LAK with a full core hole on r2SCAN geometries gives an O atom (neighbours Zn at 1.91 Å (which has 4 O), Zn at 2.06 Å (5 O), In at 2.09 Å (5 O), In at 2.28 Å (6 O)) in amorphous-phase InGaZnO$_4$ (undefected host, quenched structure no. 6, broadening width 1 eV, energies corrected to reproduce the experimental peak in ZnO) (remark: not checked against measurements; a learned potential made the glass) an absolute height of the 1st of 4 peaks in the oxygen K-edge absorption spectrum of 1.12 Mb, a X-ray absorption cross-section σ at the 2nd of 4 O K-edge peaks of 0.60 Mb, a σ$_{abs}$ at the 3rd of 4 O K-edge peaks of 0.61 Mb and an absolute height of the 4th of 4 oxygen K-edge XAS peaks of 0.62 Mb.

scalar-relativistic MP2 gives a neutral He atom interacting with a neutral Se atom in vacuum (lowest-lying state found, measured from the free-atom dissociation limit) (remark: not checked against measurements) an interaction potential at an internuclear distance of 1.3 Å of 3.425 eV, an interaction potential at an internuclear distance of 1.4 Å of 2.603 eV, an interaction potential at an internuclear distance of 1.5 Å of 2.135 eV, an interaction potential at an internuclear distance of 1.6 Å of 1.871 eV, an interaction potential at an internuclear distance of 1.8 Å of 1.454 eV and an interaction potential at an internuclear distance of 2 Å of 0.763 eV.

ωB97M-V/C-PCM//B3LYP-D4 gives the scission of the germanium–oxygen bond in GeF$_3$-OSiH$_3$ (a molecular model for the oxide of SiGe) by HF in water (3 additional explicit water molecules, 1 M etchant, associative mechanism) (remark: this method missed its lab check; no saddle was found, so a constrained structure stands in for it; in ωB97M-V/SMD it lies below a neighboring minimum, so is no barrier from that side) a ΔG$_{TS1}$ relative to the sum of the isolated reactants (Ge–O bond making, T = 25 °C) of 37.5 kJ/mol.

LDA gives yttrium-doped Hf$_{0.5}$Zr$_{0.5}$O$_2$ in the polar Pca2_1 phase, Y on 18.8% of cation sites with compensating V_O on 4.69% of O sites (fully relaxed (zero stress), one Hf$_{13}$Zr$_{13}$Y$_6$O$_{61}$ SQS realization, single ferroelectric domain, Voigt axes 1 ∥ long lattice vector and 3 ∥ P counted from fluorite) (remark: not checked against measurements; the polar phase is strongly distorted; a more distorted form of the stress-free polar phase is lower) an elastic tensor component C$_{44}$ of 68 GPa, an elastic tensor component C$_{55}$ of 65 GPa and an elastic tensor component C$_{66}$ of 87 GPa.

DD-RSH-CAM gives As on Al's site in wurtzite AlN in P63mc a nearest-neighbour As–N distance, charge state +2 of 1.80 Å, an As off-site displacement, q = +2 of 0.00 Å, a nearest-neighbour As–N distance, charge state 0 of 1.90 Å, an As off-site displacement, q = 0 of 0.01 Å, a nearest-neighbour As–N distance, charge state -2 of 1.98 Å and an As off-site displacement, q = -2 of 0.51 Å.

HSE06 ΔSCF on r2SCAN+rVV10 geometries predicts that an N atom (bonded to 2 C and Al; accepting an H bond from O) of intact adsorbed Al(NMe2)3 on a-SiO$_2$ functionalized with OH at 4.1 groups/nm² (surface coverage 0.69 nm⁻²) (remark: its lab check passed, but had no case like this; one small patch, and a learned potential made the glass; the surface is metastable, as it has a lower form; at best metastable, as a reacted form is lower) has a N 1s core-electron binding energy (CEBE) from the adsorbate-free substrate's vacuum level on a scale anchored to one measured line of 404.04 eV.

rev-vdW-DF2 predicts that SiF$_2$N(CH$_3$)$_2$* dissociation to SiFN(CH$_3$)$_2$* + F* on the CoSi(100) surface exposing both Co and Si (remark: not checked against measurements) has an energy change of the surface reaction, each species adsorbed on its own of 0.82 eV.

ωB97X-D3(BJ) gives the gas-phase reaction Hf(CH3O)3Cp + SiF(OH)(OSiH3)2 → Hf(OSiF(OSiH3)2)(CH3O)3 + CpH (second reactant: a molecular model of a silanol beside a fluoride; surface modeled: silica) a Hf–O internuclear separation for the new bond in the first-listed product of 1.99 Å, a Mayer bond order (MBO) of the newly formed Hf–O bond in the first product of 0.88, a Hirshfeld partial charge on the Hf atom of the first product of 0.86 e, a r(H–C) for the bond formed in the second product of 1.11 Å and a Mayer bond order of the new H-C bond in the second product of 0.92.

harmonic transition-state theory on RPBE//rev-vdW-DF2 gives SiClF* dissociation to SiCl* + F* on the NiSi(111) surface exposing both Ni and Si (remark: the surface itself rearranges) a log10 k$_{fwd}$ (s⁻¹) at 200 °C of 6.0, a log10 k$_{fwd}$ (s⁻¹) at 300 °C of 7.1, a log10 k$_{fwd}$ (s⁻¹) at 400 °C of 7.9 and a base-10 logarithm of the per-site reverse rate constant in s⁻¹ at 300 °C and unit coverages of 0.8.

r2SCAN+rVV10 gives Ge-alloyed polar Pca2₁ Hf$_{0.5}$Zr$_{0.5}$O$_2$ with Ge on 6.25% of cation sites ((001) thin film, +1% epitaxial strain, one Hf$_{15}$Zr$_{15}$Ge$_2$O$_{64}$ SQS supercell, lowest unconstrained path found for ferroelectric switching of 32 f.u.) a cell volume per cation at the saddle point of 34.18 Å3 and a calculated E$_{gap}$ (at the transition state) of 4.46 eV.

r2SCAN+rVV10 predicts that the reaction MoO2Cl2 → MoO2Cl* + Cl* at a full inhibitor layer of butylphosphonic acid (bound by BuPO3H2 → PC4H10O3* + ½ H2; 5.9 per nm²), less one molecule per cell, on bare (110) face of molybdenum (surface cell area 1.54 nm²) (remark: not checked against measurements; other bonds change too; the reference layer relaxed to a lower form) has a ΔE$_r$ for forming the adsorbed products from the non-interacting reactants of -1.74 eV.

RPBE predicts that intact Al–O bond near the amorphous HfO$_2$/amorphous Al$_2$O$_3$ interface (0.3 Å into the amorphous Al2O3 from interface 2, total charge 0, reaction: among the atoms of Al-O + H2, a step that breaks H-H and forms Hf-H, Hf-H and O-H) (remark: one path at one site in one model; not checked against measurements) has an energy difference between final and initial states, E$_f$ − E$_i$ of 1.12 eV.